Computed values

Task: estimate the r2SCAN meta-GGA result for a Fe dopant on a Ge site (FeGe) in rhombohedral GeTe (12.5% Fe).
Answer: lattice constant a 4.162 Å, length of lattice vector c 10.79 Å, average distance from the dopant site to its 6 nearest neighbors 2.920 Å and change in cell volume per atom -3.775 %

Task: estimate the MS-PBEl result for the W6Mo (101) surface (I4/mmm, #139) (9.4 Å film).
Answer: DOS within ~0.2 eV of EF 0.758 states/eV per atom

Q: What does r2SCAN meta-GGA give for the ordered Ga0.5Al0.5P (001) surface (P21/m, #11) (6.4 Å film)?
A: The CBM depth below vacuum is 3.1 eV.

Q: What does HSE06 hybrid DFT give for Ga4NAs3 (Amm2, #38)?
A: The DOS within ~0.4 eV of EF is 0.083 states/eV per atom.

Task: estimate the MACE-MPA-0 (machine-learned potential) result for a Nb dopant on a Sb site (NbSb) in SnSb2Te4 (R-3m, #166) (1 in 8) (remark: doubtful: it includes the strain energy of another functional's geometry).
Answer: energy of substitution 0.2 eV

Q: What does HSE06 hybrid DFT give for BaZn2Si2 (I4/mmm, #139)?
A: The DOS within ~0.2 eV of EF is 0.147 states/eV per atom.

Task: estimate the mBEEF result for NaAuI3 (C2/m).
Answer: reciprocal of the direction-averaged inverse hole effective mass 0.379 mₑ

Task: estimate the PBEsol+DMFT result for a neutral Bi-on-Fe antisite in Ba3Fe2BiO9 (P-3m1) (30-atom cell).
Answer: maximum dynamically screened moment of a d shell in the paramagnetic state 4.494 μ_B and largest equal-time local magnetic moment of any d shell 4.549 μ_B

Q: What does N12 give for a Sc dopant on a Zn site (ScZn) in sanmartinite (ZnWO4) (1 in 4) (remark: doubtful: it includes the strain energy of another functional's geometry)?
A: The energy of substitution is -3.6 eV.

Task: estimate the DFT (PBEsol) result for Ag3TeSe4 (Pmn21).
Answer: DOS within ~0.4 eV of EF 0.504 states/eV per atom, Voigt–Reuss–Hill shear modulus 4.40 GPa, E_VRH 12.80 GPa, Poisson's ratio (Voigt–Reuss–Hill average) 0.456, longitudinal wave speed cL in a polycrystal 3.029 km/s and polycrystalline shear wave velocity 0.863 km/s

Task: estimate the r2SCAN meta-GGA result for Nb4Co3 (P6/mmm).
Answer: theoretical electronic band gap 0.0 eV

Task: estimate the r2SCAN+rVV10 result for N substituting for O (site 1 of 3) in CaRuBi2O8 (P2/m) (1 in 16).
Answer: energy of substitution 4.4 eV

Task: estimate the DFT (PBEsol) result for CsPtF6 (R-3m, #166).
Answer: DOS within ~0.2 eV of EF 1.687 states/eV per atom, Voigt–Reuss–Hill shear modulus 4.87 GPa, E_VRH 13.04 GPa, elastic stiffness coefficient c11 24.47 GPa, elastic stiffness coefficient c12 10.91 GPa and elastic stiffness coefficient c13 5.86 GPa

Q: What does HSE06+D3 give for a free-standing 2D crystal of Ca2PbBr6 (C2/m, #12) (1 layer)?
A: The theoretical lowest direct bandgap is 4.637 eV.

Task: estimate the DFT (PBEsol) result for a substitutional Bi impurity at the Ir site in tetragonal NbIr (P4/mmm) (1 in 16) (remark: doubtful).
Answer: energy of substitution 1.7 eV

Q: What does DFT (PBEsol) give for the Zr4Al (110) surface (I4/m, #87) (14.9 Å film)?
A: The DOS within ~0.2 eV of EF is 1.345 states/eV per atom.